compound, symmetry, functional, mixing energy relative to HgO and CdO in the C2/c structure [meV/atom]
Cd5HgO6, C2/m, rev-vdW-DF2, 21.73